DFT results

r2SCAN meta-GGA gives rhombohedral GaCuPdCa (R3m, No. 160) an absorption of a small sphere in water (400 to 700 nm) of 38 μm²/μm³ and an absorption of a small sphere in water (700 to 1350 nm) of 4.8 μm²/μm³. r2SCAN meta-GGA gives rhombohedral InRhRu₂Sc₄ (R-3m, No. 166) an absorption of a small sphere in water (400 to 700 nm) of 17 μm²/μm³ and an absorption of a small sphere in water (700 to 1350 nm) of 5.8 μm²/μm³.